DFT results

Crystal & Symmetry & System & Theory & Remark & Result \\
\hline
GaAl$_{3}$N$_{2}$P$_{2}$ & Pm & - & evGW@r2SCAN & - & computed E$_{g}$^dir 2.291 eV \\
LuPd & Cmcm & - & PET-MAD-S 1.6 (machine-learned potential) & - & wavenumber of the lowest-lying optical phonon at the Brillouin zone centre (negative if imaginary) 85.12 cm⁻¹ \\
Cs$_{3}$NaAu$_{4}$ & Pm-3m & - & r2SCAN & - & formation energy from the elements -0.19 eV per atom \\
YZrZn2 & Fm-3m & - & HISS & - & DOS within ~0.2 eV of E$_{F}$ 0.585 states/eV per atom; average electron speed at the Fermi level 3.749 10⁵ m/s; modulus of rigidity (Hill average) 50.69 GPa; Young's modulus (Voigt–Reuss–Hill average) 127.2 GPa; elastic stiffness coefficient c$_{11}$ 127.2 GPa; elastic stiffness coefficient c$_{12}$ 65.65 GPa \\
YAgAu2 & P4/mmm & - & optB86b-vdW & - & formation energy from the elements -0.48 eV per atom \\
CaTa$_{2}$O$_{6}$ & Imm2 & - & PBEsol & without LO-TO splitting & highest-frequency Γ mode without LO–TO splitting 940 cm⁻¹ \\
CsNaPdO2 & C2/m & - & r2SCAN & - & wavenumber of the lowest-lying optical phonon at the Brillouin zone centre (negative if imaginary) -37.28 cm⁻¹ \\
ScSnSbTe4 & R3m & -1% uniaxial strain along [0001] & r2SCAN+rVV10 & without LO-TO splitting & highest-frequency Γ mode without LO–TO splitting 231 cm⁻¹ \\
Au$_{2}$BrI & P-42$_{1}$m & - & rVV10 & - & wavenumber of the lowest-lying optical phonon at the Brillouin zone centre (negative if imaginary) 20.78 cm⁻¹ \\
MnPt7 & Fm-3m & - & HSE06 & not the ground state & DOS within ~0.2 eV of E$_{F}$ 0.513 states/eV per atom; spin polarization near the Fermi level -19.22 %; modulus of rigidity (Hill average) 91.79 GPa; Young's modulus (Voigt–Reuss–Hill average) 245.1 GPa; elastic stiffness coefficient c$_{11}$ 333.8 GPa; elastic stiffness coefficient c$_{12}$ 203.9 GPa \\
TaCo$_{2}$Sb$_{2}$ & P-3m1 & - & LDA & - & computed band gap 0.00 eV \\
Sc3In2GaN6 & P-3m1 & - & PBEsol & - & V/N 11.3 Å^3/atom \\